Simulation summary

According to GGA-PBEsol, rutile MoO2 (with the lattice vectors of PtO2) has a net spin moment of 0.62 μB per atom. According to GGA-PBE, CrTiHfN3 in P3m1 has a net spin moment of 0.00 μB per atom. At the PBE+U level, CaCoMnO4 in Pnma shows a net spin moment of 0.00 μB per atom. According to GGA-PBE, MnFePd6 in P4/mmm (with the lattice vectors of MnFeNi6) has a net spin moment of 1.03 μB per atom. According to DFT-LDA, Ti2VSnSe8 in P-3m1 has a net spin moment of 0.09 μB per atom. At the r²SCAN+rVV10 level, CoZnO2 in P1 shows a net spin moment of 0.00 μB per atom. At the GGA-PBE level, La2RuVO6 in P4/mmm (P = 2.5 GPa) (remark: doubtful) shows a net spin moment of 0.11 μB per atom. According to PBE+U, EuMn6Sn6 in P6/mmm has a net spin moment of 0.52 μB per atom. According to DFT-LDA, Fe2Co3Pt3 in P4mm has a net spin moment of 1.41 μB per atom. According to GGA-PBEsol, SrMnCO2 in Pmmm (under uniaxial strain of +2% in the [100] direction, other dimensions fixed) has a net spin moment of 0.00 μB per atom. At the GGA-PBEsol level, RuCo8Ni in P3m1 shows a net spin moment of 1.27 μB per atom. According to GGA-PBE, AuAlCr4S8 in F-43m (↑↓↑↓ spin stacking of (001) planes) has a net spin moment of 0.00 μB per atom. According to GGA-PBE, a free-standing 2D crystal of VSeTe has a net spin moment of 0.33 μB per atom. According to GGA-PBE, RuNi2Cd in Fm-3m has a net spin moment of 0.60 μB per atom. Experiment gives CoFe (Pm-3m) a saturation moment per atom of 2.35 μB (CuZn type, 0 K, ordered state). At the GGA-PBEsol level, B2 CoFe shows a net spin moment of 2.26 μB per atom. According to GGA-PBEsol, CoNi2Cu in P3m1 has a net spin moment of 0.66 μB per atom. At the DFT-LDA level, TiPS3 in R-3 (-2% biaxial strain in the (0001) plane) shows a net spin moment of 0.00 μB per atom. At the GGA-PBE level, Fe2Pt2PdNi in Cm (+1.2% uniaxial strain along [100]) shows a net spin moment of 1.27 μB per atom. At the DFT-LDA level, HoBi in Fm-3m (remark: not the ground state) shows a net spin moment of 1.97 μB per atom. At the PBE+U level, MnCoP2O7 in C2 shows a net spin moment of 0.00 μB per atom. As measured, MgFe2O4 (Fd-3m) has a saturation moment per atom of 0.157 μB (spinel, 0 K). According to AM05, MgFe2O4 in Fd-3m (remark: not the ground state) has a net spin moment of 1.34 μB per atom. At the revTPSS level, FeCo2CSn in P4/mmm shows a net spin moment of 0.55 μB per atom. According to r²SCAN, MgYCr3O8 in Cm has a net spin moment of 0.54 μB per atom. According to GGA-PBEsol, Ru4CoPtNi2 in P4/mmm has a net spin moment of 0.31 μB per atom.